formula & space group & system & functional & remark & result \\
\hline
Y$_{6}$In$_{2}$GaP$_{3}$ & C2/m & ε$_{biax}$ = +1% in the (010) plane & DFT-r2SCAN & - & lattice constant a 6.861 Å; lattice constant b 11.68 Å; lattice constant c 8.121 Å; density 4.921 g/cm³; mean distance to the nearest neighbour 2.881 Å; shortest distance from Y to its first shell of neighbours 2.770 Å \\
LaHfNi$_{2}$ & Amm2 & - & MACE-MPA-0 (machine-learned potential) & - & lowest optical phonon at the zone centre (negative if imaginary) 76.58 cm⁻¹ \\
Al$_{2}$STe$_{2}$ & Imm2 & - & DFT-r2SCAN & - & hole mass (harmonic mean over directions) 0.618 m_e \\
SnGeSi$_{4}$ & I$\bar{4}$m2 & strained +2.4% in shear between [110] and [001] & DFT-r2SCAN & - & mean distance to the nearest neighbour 2.408 Å; shortest distance from Sn to its first shell of neighbours 2.546 Å; longest distance from Sn to its first shell of neighbours 2.563 Å \\
CdZn$_{3}$Te$_{3}$Se & Pmm2 & - & MS0 & - & formation energy -0.48 eV/atom \\
Hf$_{3}$Fe$_{2}$CoPt$_{6}$ & C2/m & - & DFT-PBEsol & doubtful: it relaxed to a cell whose proportions differ from the given one's by over 8% & bulk modulus 233 GPa \\
GeTiN2O & I4mm & - & RPA@r2SCAN & - & formation energy -1.05 eV/atom \\
Cu3Au-type ZnPt$_{3}$ & - & at the lattice parameters of CoPt$_{3}$ & TM & - & calculated band gap 0.00 eV \\
WO3 & P-421m & -0.75% biaxial strain in the (100) plane & DFT-PBEsol & - & energy relative to the unstrained cell 0.135 meV/atom; mean in-plane stress, positive in tension -0.491 GPa \\
YTaN2O & Ima2 & - & DFT-r2SCAN & - & volume 12.4 Å³/atom \\
Cs$_{2}$Pd$_{3}$Se$_{4}$ & Fmmm & - & MACE-MPA-0 (machine-learned potential) & - & volume 30.2 Å³/atom \\
Sc$_{2}$CuGa$_{3}$ & P3m1 & - & DFT-PBEsol & - & density of states within about 0.2 eV of the Fermi level 0.250 states/eV per atom; shear modulus (Hill average) 68.25 GPa; Young's modulus (Hill average) 165.4 GPa; elastic constant C11 196.0 GPa; elastic constant C12 73.52 GPa; elastic constant C13 47.37 GPa \\
YPtP & P$\bar{6}$m2 & - & DFT-PBEsol & - & resistivity at 300 K 30.0 μΩ cm \\
RaMgPH & P3m1 & ε$_{biax}$ = +1% in the (0001) plane & DFT-PBEsol & - & lowest optical phonon at the zone centre (negative if imaginary) 124.7 cm⁻¹; mean electronic relative permittivity 8.031; long-wavelength refractive index (mean over directions) 2.834; birefringence (extraordinary less ordinary index) -0.091 \\
Si$_{2}$CGe & Fmm2 & - & sX-LDA & - & calculated band gap 0.00 eV \\
SiBiS$_{3}$ & P$\bar{3}$1m & - & PET-OMAD-S+D3(BJ) (machine-learned potential) & without LO-TO splitting & highest zone-center phonon 587 cm-1 \\